LC-ωPBE-D3(BJ)/SMD//B3LYP-D4 run on aqueous cleavage of the Hf-O bond of Hf(OH)3-OTi(OH)3 (a cluster model of doped or mixed HfO2) by HF with H3O⁺, 3 extra explicit H2O, [preassociated etchant] = 1 M, via initial coordination of the entering group to the metal (remark: this method missed its lab check; the change with temperature is unreliable; rough, as its top isn't a saddle; the metal has fewer neighbors than in many solids, so may react far more easily than its film; the metal may hold too few waters; ωB97M-V's barriers on metals are below measured ones; forms with a further bridge, which can be much lower, were left out) finished: log10 of the Eyring rate per bond in s⁻¹ (80 °C, 1 mol/L of preassociated etchant) = 2.7
r²SCAN-D4/SMD//B3LYP-D4 run on breaking of the silicon-silicon bond in SiH₂(OH)-SiH(SiH₃)₂ (a molecular model of silicon) by the HF₂⁻ ion in water, 3 extra explicit H2O, [etchant] = 1 M, associative pathway (remark: this method missed its lab check; the change with temperature is unreliable) finished: log10 of the Eyring rate per bond in s⁻¹ (80 °C, 1 mol/L of etchant) = 4.5
LC-ωPBE-D3(BJ)/SMD//B3LYP-D4 run on the aqueous cleavage of the In-O bond of InF2(H2O)-OIn(OH)2(H2O) (a cluster model of In2O3) by HCl, 3 further explicit waters, etchant at 1 mol/L, its parts already together, a path on which the metal first binds the new group (remark: this method missed its lab check; the change with temperature is unreliable; the metal has fewer neighbors than in many solids, so may react far more easily than its film; the metal may hold too few waters; ωB97M-V's barriers on metals are below measured ones; forms with a further bridge, which can be much lower, were left out) finished: log10 of the Eyring rate per bond in s⁻¹ (80 °C, 1 mol/L of preassociated etchant) = 5.3
ωB97M-V/C-PCM//B3LYP-D4 run on the aqueous cleavage of the Si-Si bond of Si(SiH3)2(OH)-SiH3 (a cluster model of silicon) by HF, 4 further explicit waters, etchant at 1 mol/L, associative path (remark: this method missed its lab check; the change with temperature is unreliable) finished: log10 of the Eyring rate per bond in s⁻¹ (80 °C, 1 mol/L of etchant) = -4.1
LC-ωPBE-D3(BJ)/SMD//B3LYP-D4 run on aqueous cleavage of the Si-Si bond of Si(OSiH3)(SiH3)(OH)-SiH3 (a cluster model of silicon with oxygen) by HF2⁻, 3 extra explicit H2O, [etchant] = 1 M, associative pathway (remark: this method missed its lab check; the change with temperature is unreliable) finished: log10 of the Eyring rate per bond in s⁻¹ (80 °C, 1 mol/L of etchant) = 0.7
LC-ωPBE-D3(BJ)/SMD//B3LYP-D4 run on aqueous cleavage of the Si-N bond of SiH-NH at a corner of the cage Si4(NH)6, whose other corners bear H (a cluster model of silicon nitride) by water, extra explicit H2O: 3, medium: pure water, mechanism: associative (remark: this method missed its lab check; the change with temperature is unreliable; ωB97M-V's Si-N barriers are far below those from measured etch rates) finished: log10 of the Eyring rate per bond in s⁻¹ (80 °C, in pure water) = 0.2, log10 of the Eyring rate per bond in s⁻¹ (160 °C, in pure water) = 1.1
LC-ωPBE-D3(BJ)/SMD//B3LYP-D4 run on nucleophilic cleavage by F⁻ of the Si–N bond in the Si(OH)₃-NH₂ cluster model of Si3N4 in aqueous media, 4 extra explicit H2O, [etchant] = 1 M, associative pathway (remark: this method missed its lab check; the change with temperature is unreliable; ωB97M-V's Si-N barriers are far below those from measured etch rates) finished: log10 of the Eyring rate per bond in s⁻¹ (80 °C, 1 mol/L of etchant) = 4.2
PBE0-D3(BJ)/SMD//B3LYP-D4 run on aqueous cleavage of the Si-H bond of Si(SiH3)(PH2)(OH)-H (a cluster model of silicon with phosphorus) by HF, 3 extra explicit H2O, [etchant] = 1 M, associative pathway (remark: this method missed its lab check; the change with temperature is unreliable) finished: log10 of the Eyring rate per bond in s⁻¹ (80 °C, 1 mol/L of etchant) = 3.0
ωB97M-V/C-PCM//B3LYP-D4 run on the aqueous cleavage of the Si-Si bond of Si(SiH3)(OH)2-SiH3 (a cluster model of silicon) by HF with acetic acid, 3 further explicit waters, etchant at 1 mol/L, its parts already together, associative path (remark: this method missed its lab check; the change with temperature is unreliable) finished: log10 of the Eyring rate per bond in s⁻¹ (80 °C, 1 mol/L of preassociated etchant) = -0.6
r²SCAN-D4/SMD//B3LYP-D4 run on aqueous cleavage of the Si-O bond of Si(OSiH3)(OH)2-OSiH3 (a cluster model of SiO2) by water (helped by NH4⁺), 3 extra explicit H2O, [etchant] = 1 M, associative pathway (remark: this method missed its lab check; the change with temperature is unreliable) finished: log10 of the Eyring rate per bond in s⁻¹ (80 °C, 1 mol/L of etchant) = -0.9
PBE0-D3(BJ)/SMD//B3LYP-D4 run on Si–O bond-breaking reaction of Si(OSiH₃)F₂-OSiH₃ (SiO₂ cluster model) in water with NH₂OH as the O-nucleophile, 3 extra explicit H2O, [etchant] = 1 M, associative pathway (remark: this method missed its lab check; the change with temperature is unreliable) finished: log10 of the Eyring rate per bond in s⁻¹ (80 °C, 1 mol/L of etchant) = 3.2
r²SCAN-D4/SMD//B3LYP-D4 run on the aqueous cleavage of the Zn-O bond of Zn(OH)(H2O)2-OZn(OH)(H2O)2 (a cluster model of an oxide of In, Ga, Zn or Sn, such as IGZO or ITO) by OH⁻, 3 further explicit waters, etchant at 1 mol/L, hydrolysis (remark: this method missed its lab check; the change with temperature is unreliable; the metal has fewer neighbors than in many solids, so may react far more easily than its film; the metal may hold too few waters; ωB97M-V's barriers on metals are below measured ones; forms with a further bridge, which can be much lower, were left out) finished: log10 of the Eyring rate per bond in s⁻¹ (80 °C, 1 mol/L of etchant) = 6.8